Calculated properties

SiGe in R-3m, -1.5% biaxial strain in the (11-20) plane, other dimensions held
functional: PBE0@PBE
calculated smallest valence-to-conduction band gap at the same k-point: 2.107 eV

orthorhombic TiNbSi$_{4}$ in F222
functional: DFT-PBEsol
cell volume per atom: 14.1 Å³/atom

ZrWMo2S8 in Pmm2, -2% uniaxial strain along [100]
functional: PBE+D3(BJ)
unit-cell edge length a: 3.164 Å
b-axis lattice constant: 12.01 Å
lattice parameter c: 5.664 Å
density ρ: 5.581 g cm⁻³
mean NN distance: 2.416 Å
shortest bond length from S to its first coordination sphere: 2.394 Å

monoclinic SnSi$_{5}$Ge$_{6}$ in C2, +2% uniaxial strain parallel to [010]
functional: AM05
reciprocal of the direction-averaged inverse hole effective mass: 0.110 m_e
energy relative to the unstrained structure: 2.783 meV per atom
uniaxial stress (tension positive): 2.022 GPa

B2NP in R3m, -2.4% biaxial strain in the (0001) plane
functional: GFN1-xTB (tight binding)
energy relative to the unstrained structure: 16.33 meV per atom
average in-plane normal stress (+ tensile, − compressive): -12.80 GPa

ilmenite-type cadmium metastannate
functional: PET-OMat-S (machine-learned potential)
cell volume per atom: 13.6 Å³/atom

trigonal SnSSe in P3m1, in the GeSSe lattice
functional: PBE+D3(BJ)
elastic stiffness constant C$_{44}$: 16.90 GPa

tetragonal ZrTiS$_{4}$ in P$\bar{4}$m2
functional: HSE03
calculated electronic band gap: 0.86 eV

orthorhombic BaCaTi$_{2}$O$_{6}$ in Cmcm
functional: LAK
calculated electronic band gap: 2.41 eV

Bi$_{2}$InSbS$_{6}$, ultrathin sheet
functional: DFT (r2SCAN)
remark: doubtful
ionization potential (IP): 6.06 eV

HgSnSTe in P4/mmm, at 4 GPa
functional: DFT (r2SCAN)
unit-cell edge length a: 4.228 Å
lattice parameter c: 5.612 Å
density ρ: 7.928 g cm⁻³
mean NN distance: 2.806 Å
average Hg-site bond length (6 nearest neighbors): 2.928 Å

Pb3ZrTi2O9 in Pmm2, +2% biaxial strain in the (001) plane
functional: DFT (r2SCAN)
calculated electronic band gap: 2.46 eV

PbIrPAs in P3m1
functional: DFT-PBEsol
near-Fermi-level density of states (DOS, window half-width ≈ 0.2 eV): 0.472 states/eV per atom
mean carrier speed at the Fermi energy: 6.022 10⁵ m/s

trigonal Zn$_{8}$S$_{7}$Se in P3m1, at 20 GPa
functional: DFT-PBEsol
reciprocal of the direction-averaged inverse hole effective mass: 0.424 m_e

orthorhombic TiTaSi$_{2}$ in Pmm2
functional: DFT-PBE
cell volume per atom: 15.3 Å³/atom

beta-trisilicon tetranitride, initial structure: P63
functional: DFT-PBEsol
energy per atom referenced to the P63/m structure: 0.00 meV per atom